DFT results

1. α-cristobalite SiO₂(101) surface with 4.9 single silanols/nm², etch step (*O)3SiCl + HF(g) + H2O(g) → (*O)2SiClF + *OH + H2O(g) (HF breaking the Si-O back bond, with H2O as the proton's relay), lateral cell size: 1.63 nm²: RPBE//r²SCAN+rVV10 (remark: r2SCAN+rVV10 missed its lab check on barriers; a higher saddle may lie on the way; a lower path may exist) E_a (from the adsorbed state) 1.98 eV, ΔE‡ measured from the separated reactants 1.19 eV, backward barrier from the surface-bound products 0.71 eV
2. Si(111) whose top-layer Si atoms each carry one F, etch step (*Si)3Si• + CH3Cl(g) → (*Si)3SiCl + CH3(g) (the dangling bond taking Cl from CH3Cl), in-plane supercell area: 1.15 nm2: RPBE//r²SCAN+rVV10 (remark: r2SCAN+rVV10 missed its lab check on barriers; semilocal DFT tends to lower or remove radicals' barriers) E_a from the adsorbed state 0.25 eV, energy of the TS referenced to the separated reactants 0.30 eV, backward barrier from the adsorbed product state 0.46 eV, effective activation energy E_a,eff (largest uphill climb from any state to a later one, desorption included) 0.30 eV